- beta-Si$_3$N$_4$ (space group P6$_3$/m, no. 176), antimony on the nitrogen site, charge -1, spin 1/2, on the N site with 3 Si at a mean 1.74 Å, about Cs symmetry, nucleus: N with 3 Si at 1.71 to 1.73 Å, 4.51 Å from the atom with the most spin, mean of 2 alike: HSE06 (remark: this charge is never the stable one) smallest-magnitude principal value of the ¹⁴N hyperfine tensor 4.54 MHz, nitrogen-14 hyperfine interaction tensor eigenvalue with the middle absolute value 4.62 MHz, ¹⁴N HFC tensor principal value of greatest magnitude 5.54 MHz, core-polarization contribution to the ¹⁴N isotropic hyperfine coupling constant -0.14 MHz
- H in place of one Cu atom 4.1 Å below the Cu(111) surface, H sits at the side of the vacancy, whose formation is included: r2SCAN+rVV10 on rescaled rev-vdW-DF2 geometries (remark: the same calculation in rev-vdW-DF2 missed its lab check on pure metals) substitution energy (H taken from gaseous ½ H2, Cu returned to solid Cu) 1.33 eV
- amorphous oxide of Ga and Zn in the atomic ratio 1:5, O atom (bonded to 4 Zn; 3.81 Å from the defect) at interstitial H (charge -1; as H on metal; nearest metals Zn at 1.6 Å, Zn at 1.8 Å, Zn at 2.6 Å, Ga at 2.9 Å and Zn at 3.2 Å): LAK on r2SCAN geometries (remark: such values missed their lab check; a learned potential made the glass; usually not the lowest form at this charge) ¹⁷O quadrupolar coupling constant C_Q 2.61 MHz
- amorphous oxide with a metal composition of In:Ga:Zn = 4:2:3, In atom (bonded to 6 O; 2.91 Å from the defect) at interstitial H (charge +1; as a hydroxyl; nearest metals Zn at 2.3 Å, Zn at 2.4 Å, Zn at 2.8 Å, In at 2.9 Å and Zn at 2.9 Å): r²SCAN (remark: not checked against measurements; a learned potential made the glass; without the cell's charged background, about 0.2 eV higher per unit of positive charge; with the core hole its sign may differ) In 1s binding energy shift without final-state effects, relative to the In average in the defect-free film 0.06 eV, change in the atom's initial-state In 1s binding energy on introducing the defect 0.08 eV
- the gas-phase dissociation VO(OMe)2 → V(OMe)2 + O: B2GP-PLYP-D3(BJ)//ωB97X-D3(BJ) (remark: not checked against measurements) dissociation energy at 0 K 6.28 eV
- tetragonal (P42/nmc) ZrO2 with Gd on 12.5% of the cation sites and compensating vacancies on 3.12% of the O sites, clamped to the polar phase's (001) plane at -2% biaxial strain, in its own lowest orientation, one quasi-random Zr28Gd4O62 cell: PBEsol (remark: not checked against measurements) one third of the trace of the optical dielectric tensor 5.43
- an isolated pair of neutral N and Os atoms, lowest electronic state found, positive if the Os end is positive: scalar-relativistic r2SCAN net electric dipole at a pair distance of 0.5 Å -0.43 D, net electric dipole at a pair distance of 0.6 Å -5.11 D, net electric dipole at a pair distance of 0.7 Å -3.75 D, net electric dipole at a pair distance of 0.8 Å -2.98 D, net electric dipole at a pair distance of 0.9 Å -2.20 D, net electric dipole at a pair distance of 1 Å -1.34 D
- polar orthorhombic Hf$_{0.5}$Zr$_{0.5}$O$_2$ (space group 29) with a cation-site Te fraction of 3.12%, fully relaxed, one Zr$_{16}$Hf$_{15}$TeO$_{64}$ SQS, uniform shift-across (SA) switching path through Pbcm, O passing through the cation planes: r²SCAN (remark: the same calculation in r2SCAN+rVV10 missed its lab check; real films switch at far lower fields) forward intrinsic coercive field (maximum-slope estimate from the switching path) 17.1 MV/cm, E$_c$ (intrinsic, max. path slope, backward) 17.7 MV/cm
- the gas-phase ion-pair formation e⁻ + HfH3(SH) → HfH3⁺ + SH⁻ + e⁻: CCSD(T)//ωB97X-D3(BJ) (remark: not checked against measurements) thermochemical threshold at 0 K 9.40 eV
- the gas-phase dissociative ionization e⁻ + GeF(NH2) → Ge(NH2)⁺ + F + 2 e⁻: r2SCAN-D4//ωB97X-D3(BJ) (remark: not checked against measurements) thermochemical threshold at 0 K 12.47 eV
- a 6-atom Au cluster on Ta(110), lowest form found, unreacted with the surface: r2SCAN+rVV10 (remark: this method missed its lab check) energy per atom to break the cluster up completely into isolated adatoms on the surface -0.02 eV, energy required to detach a single atom from the cluster onto the bare surface as an isolated adatom -0.03 eV, energy per atom relative to the bulk metal -0.92 eV, cluster binding energy per atom with respect to atoms in vacuum (> 0 if bound) 4.74 eV, splitting energy into 4-atom + 2-atom adsorbed clusters 0.03 eV, splitting energy into 3-atom + 3-atom adsorbed clusters 0.05 eV
- β-Ga$_2$O$_3$ (space group C2/m, no. 12), arsenic on the oxygen site, O sublattice position coordinated by 3 Ga atoms, mean separation 1.87 Å, total spin magnetization 0 μB (charge state +1), 1 μB (charge state 0), metastable state of the 0 defect: HSE06 + one-dimensional multiphonon theory (remark: one charge is never the lowest (negative U); from an extrapolated curve; other routes probably dominate; such values missed their lab check badly, and real capture can be far faster) electron trapping cross-section at 300 K, direct multiphonon mechanism, trap charge +1 before capture 3.1e-19 cm², electron trapping cross-section at 150 K, direct multiphonon mechanism, trap charge +1 before capture 7.2e-21 cm², electron trapping cross-section at 450 K, direct multiphonon mechanism, trap charge +1 before capture 2.1e-18 cm², electron capture coefficient C$_n$ at 300 K by direct multiphonon capture, initial charge state +1 7e-12 cm³/s, E$_a$ of the electron capture cross section around 300 K, defect initially in charge state +1 0.14 eV
- H penetration into Ir(111), adsorbed hydrogen at 15.5 atoms per nm² (9 per cell), only the most loosely bound atom leaving the adlayer, from its most favorable surface site to its most favorable site at most 2.15 Å below the surface: rev-vdW-DF2 (remark: not checked against measurements; a lower route may have been missed) overall classical barrier height (ZPE excluded) 1.09 eV
- oxygen-deficient Al-doped rutile TiO$_2$ (2 Ti-site Al and 1 O vacancy in 8 f.u.), lowest arrangement found, (101) film at 0% biaxial strain, space group Cm, the ideal rutile cell's axes: r2SCAN+rVV10 (remark: not checked against measurements; undoped rutile TiO2 comes out much too soft; includes local shifts around the defects) mean polar displacement Δ_Ti along a 0.038 Å, average polar displacement of Ti along b 0.038 Å, mean polar displacement Δ_Ti along c 0.042 Å, ionic polarisation (point-charge model, formal valences) 12.4 μC/cm²
- reaction of NbBr$_5$ with Si$_2$H$_6$ to form Nb(SiH$_3$)Br$_4$ and SiH$_3$Br in the gas phase: ωB97X-D3(BJ) molar reaction entropy Δ$_r$S at T = 298 K and p = 1 bar 9.1 J/(mol K), change in zero-point energy on reaction 3.5 kJ/mol
- SiH(GeH$_3$)$_2$-SiH$_3$ + H$_2$O$_2$ reaction in water (Si-Si bond oxidation, SiGe cluster model), 3 additional explicit water molecules, 1 M etchant, single-step oxidation: ωB97M-V/C-PCM//B3LYP-D4 (remark: this method missed its lab check) Gibbs free energy of the reactant complex relative to the separated reactants at 25 °C 47.0 kJ/mol, Gibbs energy of the transition state relative to the separated reactants (2 Si-O bonds form, Si-Si breaks, O-O breaks and 4 H transfers, 25 °C) 145.3 kJ/mol, ΔG of the product complex vs. separated reactants (25 °C) -445.0 kJ/mol
- B1 MgO, chromium on the magnesium site, most stable configuration of each charge state: DD-r2SCAN (remark: the supercell may bias an open shell's anisotropy; not checked against measurements) isotropic elastic dipole in charge state +1 with the Fermi level at the VBM (positive for lattice expansion) -0.8 eV
- electron-impact ion-pair formation from gas-phase PFCl$_2$ giving PCl$_2$⁺ and F⁻: CCSD(T)//ωB97X-D3(BJ) (remark: not checked against measurements) thermochemical threshold at 0 K 10.24 eV
- the gas-phase dissociation GeHMeCl2⁻ → GeHCl2 + CH3⁻: ωB97M-V//ωB97X-D3(BJ) (remark: not checked against measurements) dissociation energy D_0 4.11 eV
- LaF$_3$ (0001), reaction La* + N2H4(g) → La(N2H4)* at a top La atom (originally bonded to 9 F), cell area 1.33 nm²: r2SCAN+rVV10 (remark: not checked against measurements) ligand uptake energy (negative = exothermic) -1.09 eV
- the second transition state in the aqueous cleavage of the Si-O bond of SiF3-OSi(OH)3 (a cluster model of SiO2) by F⁻ with NH4⁺, 3 further explicit waters, etchant at 1 mol/L, its parts already together, associative path; at this point: Si-O forms: B3LYP-D4/C-PCM distance between the central Si and the leaving O 1.698 Å, imaginary frequency magnitude 79 cm-1, internuclear distance of the nascent Si–O bond 2.776 Å, angle θ between the incipient bond and the bond to the leaving group (LG) 75 °
- bare α-Al$_2$O$_3$ (0001) substrate, surface Al atom (bonded to 3 O, and to O of the adsorbate; 0.3 Å above the adsorbate-free surface's top heavy atom) beside intact adsorbed H2O, at a coverage of 0.73/nm²: r2SCAN+rVV10 smallest bonded Al–O distance 1.70 Å, longest Al-O bond distance 1.72 Å, Al–O(ads) bond length 1.93 Å
- wurtzite GaN with 16.7% Zn and 16.7% Ti on the cation sublattice, cell and ions relaxed to zero stress, single Ga$_{32}$Zn$_8$Ti$_8$N$_{48}$ SQS cell: r²SCAN (remark: not checked against measurements) kt² 2.1 %
- breaking of the Ge-O bond in a cluster model of GeO$_2$, Ge(OH)$_3$-OGe(OH)$_3$, on reaction with Cl⁻ in the aqueous phase, microsolvated by 3 extra waters, 1 mol/L etchant, associative route: PBE0-D3(BJ)/SMD//B3LYP-D4 (remark: this method missed its lab check) Δ‡G at 25 °C (greatest increase from the reactants or any preceding local minimum) 74.2 kJ/mol, log10 k (Eyring, per bond, k in s⁻¹, 25 °C, 1 M etchant) -0.2
- amorphous HfO$_2$ surface with an OH density of 6.7 nm⁻², reaction O-H* + Hf(MeCp)2Me(OMe) → O-Hf(MeCp)2Me* + MeOH (Hf(MeCp)2Me(OMe) = methoxo(methyl)bis(methylcyclopentadienyl)hafnium) at a full inhibitor layer of butylphosphonic acid (bound by BuPO3H2 + OH* → PC4H10O3* + H2O; 3.3 per nm²), supercell area 1.19 nm², p$_{gas}$ = 10 Pa: transition-state theory on ωB97M-V//r2SCAN+rVV10 (remark: not checked against measurements; a spectator ligand has slipped on or left its metal; no saddle was found; one patch of a glass that a learned potential made; the products lie above the transition state; with estimated vibrations) log10(net TOF / s⁻¹) at 150 °C, without competing reactions -28.6, log10(net TOF / s⁻¹) at 250 °C, without competing reactions -23.5, log10(net TOF / s⁻¹) at 350 °C, without competing reactions -20.1
- gas-phase dissociative electron attachment e⁻ + TiCl(OMe) → TiCl + OCH3⁻: ωB97M-V//ωB97X-D3(BJ) (remark: not checked against measurements) thermochemical threshold at 0 K 3.28 eV
- N penetration into Rh(111), N coverage 10.6 nm⁻² (6 per cell), least strongly bound atom, lowest-energy subsurface site at depth ≤ 2.15 Å → lowest-energy site at depth 2.15–4.3 Å, others stay on the surface: RPBE + harmonic transition-state theory on rescaled rev-vdW-DF2 geometries and vibrations (remark: not checked against measurements) log₁₀ k (T = 200 °C, k in s⁻¹) -0.6, log₁₀ k (T = 300 °C, k in s⁻¹) 1.8, log₁₀ k (T = 400 °C, k in s⁻¹) 3.5
- LaRhSn (space group P-62m), r2SCAN structure: PBEsol + Boltzmann transport with a constant relaxation time (remark: the same calculation in r2SCAN missed its lab check on Hall coefficients for a constant mean free path) weak-field ordinary Hall coefficient at 295 K with the magnetic field along the a axis -0.909 ×10⁻¹⁰ m³/C, 295 K low-field ordinary Hall coefficient (B along c, electrons negative, holes positive) 7.90 ×10⁻¹⁰ m³/C, orientation-averaged normal Hall coefficient at 295 K (low field, negative for n-type conduction) 2.03 ×10⁻¹⁰ m³/C
- zinc blende Al0.67Sc0.33N with Ga on 50% of the cation sites, stress-free, one quasi-random Ga24Sc16Al8N48 cell: LDA (remark: the same calculation in HSE06 missed its lab check) calculated VBM–CBM gap (counting any defect levels) 2.88 eV
- Al(C$_2$H$_5$)$_2$Cl* -> Al(C$_2$H$_5$)$_2$* + Cl* on γ-TiAl(110) with Al termination: optB88-vdW//rev-vdW-DF2 (remark: the same calculation in rev-vdW-DF2 missed its lab check; a reactant or product has no intact minimum) E$_a$ from the adsorbed reactant 0.23 eV, apparent activation barrier, referenced to the gas-phase reactant -1.26 eV
- loss of one I atom from adsorbed SiI$_3$ to the surface, forming SiI$_2$* and I*, on Si-terminated NbSi$_2$(10$\bar{1}$2): r2SCAN+rVV10//rev-vdW-DF2 (remark: the same calculation in rev-vdW-DF2 missed its lab check) E$_a$ from the adsorbed reactant 0.06 eV
- amorphous oxide with a metal composition of In:Ga:Zn = 1:1:4, O atom (bonded to 1 In and 2 Ga; 3.72 Å from the defect) at interstitial H (charge +1; as a hydroxyl; nearest metals Zn at 2.5 Å, In at 2.6 Å, Ga at 2.7 Å, In at 2.8 Å and Zn at 2.9 Å): r²SCAN (remark: not checked against measurements; a learned potential made the glass; without the cell's charged background, about 0.2 eV higher per unit of positive charge; with the core hole its sign may differ) O 1s binding energy shift without final-state effects, relative to the O average in the defect-free film 0.19 eV, change in the atom's initial-state O 1s binding energy on introducing the defect -0.07 eV